1. Ta5Nb2MoC8 (C2/m), scandium on the tantalum site (site 1 of 4), 1 of 10 replaced: r2SCAN+D3(BJ) (remark: doubtful) ΔE_sub -1.1 eV
2. In4Al4P3As5 (Cm), Cd substituting for In (site 2 of 4), 1 in 8: SevenNet-l3i5 (machine-learned potential) ΔE_sub 0.2 eV
3. Mn3ZnC (Pm-3m), gallium on the zinc site, 1 of 7 replaced: DFT (PBEsol) ΔE_sub -0.7 eV
4. TiMnRuAl (F-43m), molybdenum on the manganese site, 1 of 8 replaced: PET-OMat-S (machine-learned potential) ΔE_sub 1.1 eV
5. Sc2CoPt3Si4 (P-4m2), As substituting for Si (site 3 of 3), 1 in 16: PET-MAD-S 1.6 (machine-learned potential) ΔE_sub 0.5 eV
6. CaGe2O5 (Pbam), Te substituting for Ge (6-fold site), 1 in 8: DFT (r2SCAN) ΔE_sub 4.5 eV
7. HfAsO4F (C2/m), nitrogen on the oxygen site (site 1 of 3), 1 of 16 replaced: DFT (r2SCAN) ΔE_sub 4.8 eV
8. In3Sn4 (I4/mmm), gallium on the indium site (next to 8 In and 4 Sn), 1 of 15 replaced: AM05 (remark: doubtful: it includes the strain energy of another functional's geometry) ΔE_sub 0.1 eV